DFT results

DFT-r2SCAN gives an In atom (bonded to 5 O; to 6 O without the defect; 2.36 Å from the defect) at an O vacancy (charge 0; the missing O was bonded to 2 In and 1 Ga; nearest metals Ga at 1.6 Å, In at 1.8 Å, In at 2.4 Å, Ga at 3.3 Å and Zn at 3.4 Å) in amorphous phase of InGaZnO4 (3 K/ps quench) (remark: not checked against measurements; a learned potential made the glass; with the core hole its sign may differ) an In 1s binding energy shift in the initial-state approximation, relative to the In mean in the pristine film of 0.31 eV and an initial-state In 1s core-level shift (CLS) from the same atom's binding energy in the pristine structure of 0.32 eV.